Computed values

r2SCAN on r2SCAN+rVV10 geometries predicts that a surface Ir atom (bonded to H and 9 Ir, and to Ge of the adsorbate; 0.1 Å above the adsorbate-free surface's top heavy atom; one of 3 alike) beside reacted GeH4 (split into GeH (on Ir) and 3 × H (on Ir)) on pristine iridium (111) substrate (coverage 0.98 per nm²) (remark: other products may be lower) has a Bader charge on Ir in the ground state of -0.18 e, a Bader charge of Ir with the core hole (hole charge included) of -0.31 e and a spread of the Ir 4f7/2 initial-state shifts across like atoms (highest minus lowest) of 0.14 eV.